PET-OMAD-S (machine-learned potential) run on monoclinic Al₆AuPd₅ (#10) finished: lowest optical phonon at the zone centre (negative if imaginary) = 52.60 cm⁻¹
DFT-PBEsol run on orthorhombic Na₂KP (#59) finished: lowest optical phonon at the zone centre (negative if imaginary) = 48.21 cm⁻¹
PET-OMat-S (machine-learned potential) run on orthorhombic Ni₅Mg (#65) finished: lowest optical phonon at the zone centre (negative if imaginary) = 162.3 cm⁻¹
DFT-PBEsol run on tetragonal Al₂Pt₅Y (#139) finished: lowest optical phonon at the zone centre (negative if imaginary) = 75.60 cm⁻¹
PET-OMat-S (machine-learned potential) run on cubic Rh₆Mg₂C (#225) finished: lowest optical phonon at the zone centre (negative if imaginary) = 104.4 cm⁻¹
DFT-PBEsol run on orthorhombic Al₅Ni₂Co₂Ru (#38) finished: lowest optical phonon at the zone centre (negative if imaginary) = 88.72 cm⁻¹
MACE-MPA-0 (machine-learned potential) run on orthorhombic La₃GeS₂ (#71) finished: lowest optical phonon at the zone centre (negative if imaginary) = 81.42 cm⁻¹
PET-OMat-S (machine-learned potential) run on tetragonal ZnMgSe₂ (#122) finished: lowest optical phonon at the zone centre (negative if imaginary) = 73.29 cm⁻¹